{"formula": "tetragonal Ag2CuSn", "sg": "P4/mmm", "xc": "PET-OMat-S (machine-learned potential)", "G_Hill [GPa]": 17.92, "E_VRH [GPa]": 50.03, "stiffness matrix element C11 [GPa]": 102.2, "stiffness matrix element C12 [GPa]": 89.58, "stiffness matrix element C13 [GPa]": 66.03, "stiffness matrix element C33 [GPa]": 88.98}